Calculated properties

[Ce(C₆H₁₂NO₄)(H₂O)₄]2+ (solvent: water), distorted dodecahedral, doublet, ligand bound by 2 alcohol OH, 1 amine N and 1 carboxyl O, protonated at coordinated alcohol O ×2; ligand, in any protonation state: bicinate by B3LYP-D4/C-PCM with no outer waters -> Ce–O_carboxyl bond distance 2.372 Å, shortest bond length from Ce to the ligand's alcohol OH 2.557 Å, longest bond length from Ce to the ligand's alcohol OH 2.591 Å, d(Ce–N_amine) 2.787 Å, shortest cerium–water bond length 2.559 Å, longest Ce–OH2 bond length 2.624 Å